A (10-10) film of Mg3Y3Ir2Au (about 13 Å thick (on the ordered crystal's own axes)) was studied in BLYP, where its work function equals 2.0 eV.
The (110) surface of Ca-Y-Pt compound CaYPt₂ [P4/mmm, #123] (4.9-Å-thick slab) was studied in r2SCAN+SOC, where its work function equals 2.9 eV.
The (101̄0) surface of Sr-Cu compound SrCu₃ [P6₃/mmc, #194] (10.8-Å-thick slab) was studied in DFT-r2SCAN, where its work function equals 3.4 eV.
The (11-20) surface of Sc2SbSe [P-6m2] (7.9 Å film) was studied in r2SCAN+SOC, where its work function equals 3.9 eV.
A thin (001)-oriented layer of Cr-Rh compound Cr₂Rh₅ (~10 Å thick ({11-23} of the parent hexagonal lattice), outermost Rh replaced by Au) was studied in DFT-PBEsol (remark: doubtful), where its work function equals 4.7 eV.
Within HSEsol, an aluminum dopant on a molybdenum site (next to 4 Se and 2 Te) in a sheet of Mo₂Se₅TeV (1 out of 6) (remark: doubtful: this k-mesh is coarse for a metal) is found to have a work function of 5.5 eV.
Within DFT-HSE06, the (10-10) surface of YAuIn [P-62m] (13.2 Å film) is found to have a work function of 3.5 eV.
A thin (101̄0)-oriented layer of Ti-Nb-Pt compound Ti₄Nb₃Pt₂ (thickness ≈ 8 Å, indices referred to the ordered cell, Au substituted for the outermost Pt) was studied in rev-vdW-DF2, where its work function equals 4.2 eV.